Crystal  Symmetry  Functional  N(E) within ~0.2 eV of EF [states/eV per atom]
Lu2PtAl3  R-3m  BEEF-vdW  0.566